{"formula": "dried a-SiO2 substrate with strained Si exposed at the surface and free OH at 1.4 groups/nm²", "case": "Si2H6 adsorbed, A = 1.45 nm² per cell", "xc": "ωB97M-V//r2SCAN+rVV10", "remark": "not checked against measurements; a lower, reacted state exists; one patch of a glass that a learned potential made; the slab has a lower form", "non-dissociative adsorption energy (negative if bound) [eV]": -0.58}
{"formula": "amorphous Si3N4, surface groups: 4.3 NH2/nm² + 4.3 NH/nm²", "case": "RuO4 adsorbed on a full inhibitor layer of CF3COOH (bound by CF3COOH + NH2* → C2O2F3* + NH3; 3.4 per nm²), less one molecule per cell,, A = 1.16 nm² per cell", "xc": "rev-vdW-DF2//r2SCAN+rVV10", "remark": "not checked against measurements; one patch of a glass that a learned potential made; the slab has a lower form", "non-dissociative adsorption energy (negative if bound) [eV]": -0.46}
{"formula": "clean Ru(0001)", "case": "bis(ethylcyclopentadienyl)ruthenium adsorbed on a full inhibitor layer of benzaldehyde (bound by benzaldehyde → C7H5O* + ½ H2; 2.5 per nm²), A = 1.57 nm² per cell", "xc": "optB88-vdW//r2SCAN+rVV10", "remark": "not checked against measurements", "non-dissociative adsorption energy (negative if bound) [eV]": -1.20}
{"formula": "clean W(110)", "case": "bis(cyclopentadienyl)dihydridomolybdenum adsorbed on a full inhibitor layer of (dimethylamino)trimethylsilane (bound by SiMe3(NMe2) → SiC5H14N* + ½ H2; 2.0 per nm²), A = 1.48 nm² per cell", "xc": "rev-vdW-DF2//r2SCAN+rVV10", "remark": "not checked against measurements", "non-dissociative adsorption energy (negative if bound) [eV]": -0.56}